Computed values

When an In atom (bonded to 5 O at 2.10 to 2.30 Å) in low-density amorphous structure of InGaZnO₄ at 5.53 grams per cubic centimetre (defect-free, quenched sample 7) is calculated with DFT (r2SCAN) (remark: such values missed their lab check, which had only other elements; a learned potential made the glass), the quadrupole coupling C_Q of ¹¹⁵In is 132 MHz and the field-gradient asymmetry η is 0.81.

When a missing O atom near the interface of noncrystalline Al₂O₃ with the β-Ga₂O₃(2̄01) surface (0.7 Å into the amorphous Al2O3 from interface 2, total charge +1, reaction: H in the O vacancy → the vacancy + H on a nearby anion) is calculated with DFT (r2SCAN) (remark: one path at one site in one model; the end is hardly a minimum; the products have a lower arrangement; only H's modes are counted, with one too many at the saddle; not checked against measurements), the zero-point correction to the forward barrier (with hydrogen) is 0.008 eV, the zero-point correction to the forward barrier (with deuterium) is 0.006 eV, the zero-point correction to the reverse barrier (with hydrogen) is -0.046 eV, the zero-point correction to the reverse barrier (with deuterium) is -0.033 eV, the zero-point correction to the reaction energy (with hydrogen) is 0.054 eV and the zero-point correction to the reaction energy (with deuterium) is 0.038 eV.

We ran rev-vdW-DF2 on the reaction SiHF2* → SiF2* + H* on Si-terminated C54-TiSi2(111) (remark: this method missed its lab check) and found that its activation barrier from the adsorbed reactant is 0.24 eV.

We ran r²SCAN + Boltzmann transport with a constant relaxation time on MgHg in Pm-3m (r2SCAN structure) (remark: this method missed its lab check on Hall coefficients for a constant mean free path; the mean Hall coefficient's sign depends on the scattering that is assumed) and found that its ordinary weak-field Hall coefficient at 295 K (negative if electron-like) is 0.018 ×10⁻¹⁰ m³/C.